{"compound": "Ti4CN3", "space_group": "Cmmm", "method": "DFT (r2SCAN)", "calculated band gap [eV]": 0.00}
{"compound": "BaGaBO3Cl2", "space_group": "P6_3/m", "method": "SevenNet-l3i5+D3(BJ) (machine-learned potential)", "shear modulus (Hill average) [GPa]": 19.00, "Young's modulus (Hill average) [GPa]": 49.70, "elastic constant C11 [GPa]": 142.7, "elastic constant C12 [GPa]": 63.58, "elastic constant C13 [GPa]": 20.83, "elastic constant C33 [GPa]": 28.59}